DFT results

Task: estimate the r²SCAN result for the (100) surface of YZrAs in I4/mmm (6.1 Å film).
Answer: calculated energy band gap 0.0 eV

Task: estimate the PBEsol result for the Ru$_\text{Co}$ defect (next to 4 Al, 4 Co and 4 Ta) in TaNbCo$_{3}$Al$_{3}$ in P4mm (1 out of 12).
Answer: density of states within about 0.4 eV of the Fermi energy 0.788 states/eV per atom, spin polarisation near the Fermi level 1.93 %, total magnetization of the cell 2.295 Bohr magnetons and largest local spin magnetic moment μ$_{spin}$ 0.258 Bohr magnetons

Task: estimate the LDA result for hexagonal TaB$_{2}$.
Answer: density of states within about 0.2 eV of the Fermi energy 0.320 states/eV per atom and mean carrier speed at the Fermi energy 9.057 10⁵ m/s

Task: estimate the optPBE-vdW result for La$_{8}$AsP$_{3}$Te$_{4}$ in R-3m.
Answer: density of states within about 0.4 eV of the Fermi energy 0.453 states/eV per atom

Task: estimate the HISS+SOC result for LaAlSi$_{2}$(11-20) in P-3m1 (10.4 Å thick film).
Answer: work function Φ 3.6 eV

Task: estimate the r²SCAN+SOC result for the Cd$_\text{Na}^{×}$ defect in Na$_{2}$CdBr$_{4}$ in Cmmm (vs. pure elements, 28 atoms/cell) (remark: doubtful: it includes the strain energy of another functional's geometry).
Answer: defect formation energy 3.4 eV

Task: estimate the MS0 result for the V$_\text{Bi}^{×}$ defect (site 1 of 2) in NaRuBi$_{2}$O$_{6}$ in R3 (vs. pure elements, 30 atoms/cell) (remark: doubtful: it includes the strain energy of another functional's geometry).
Answer: defect formation energy 4.1 eV

Task: estimate the PBEsol result for CeSI(0 0 1) in Pbca (7.4 Å thick film).
Answer: γ$_{surf}$ 0.5 J m⁻²